Calculated properties

With DFT-r2SCAN, we obtain for the Σ65 (740)[001] symmetric tilt grain boundary in fcc Rh (remark: this method missed its lab check) a grain boundary formation energy of 1.596 J/m2 and an area-normalized excess volume of 0.35 Å.

Calculations on an indium dopant on an aluminum site (In_Al) in alpha-Al2O3 (charge +1, spin 1/2, about C1 symmetry, nucleus: Al with 6 O at 1.85 to 1.97 Å, 3.33 Å from the atom with the most spin) with DFT-HSE06 (remark: the isotropic part lacks core polarization) yield a smallest-magnitude principal component of A(²⁷Al) of -8.56 MHz, a ²⁷Al principal hyperfine constant Aii (middle in magnitude) of -10.6 MHz and a largest-magnitude principal value of the ²⁷Al hyperfine tensor of -10.9 MHz.